DFT-LDA run on ordered Sn0.125Ge0.4375Si0.4375 in Pm, As-for-Sn substitution (As_Sn) (next to 3 Ge and 1 Si), 1-in-4 replacement (remark: doubtful: it includes the strain energy of another functional's geometry) finished: substitution energy E_sub = 0.1 eV
vdW-DF3-opt2 run on Sn2Ge6Se3Te5 in Pm finished: ΔEf = -0.2 eV atom⁻¹
HSE06 hybrid DFT run on Ga2NP in Cm, (010) surface plane, film 8.8 angstroms in thickness finished: average distance from each atom to its closest neighbor = 2.020 angstrom, slab thickness between the outermost nuclei = 7.966 angstrom, min. internuclear distance = 1.852 angstrom
SevenNet-l3i5 (machine-learned potential) run on BaIrRhB2 in I-4m2 finished: ΔEf = -0.5 eV atom⁻¹
r2SCAN meta-GGA run on Au3Ag4In5 in Cm finished: cell parameter a = 9.519 angstrom, b = 5.688 angstrom, unit-cell edge length c = 9.557 angstrom
DFT (PBEsol) run on Ba3ScZr2O9 in P-3m1, neutral vacant O site (Va_O) (next to 1 Sc and 1 Zr), vs. pure elements, 30 atoms/cell finished: defect formation energy = 0.3 eV
HSE06 hybrid DFT run on Hf2ZrNi2Si3 in C2/m, Ga-for-Si substitution (Ga_Si) (next to 1 Hf, 3 Ni, 1 Si and 4 Zr), 16.7% Ga doping finished: density of states N(E) averaged over approximately EF ± 0.4 eV = 0.414 states/eV per atom
BEEF-vdW run on Be3Zn3SeTe5 in P3m1, I-for-Te substitution (I_Te) (site 5 of 5), 1-in-15 replacement finished: substitution energy E_sub = 1.3 eV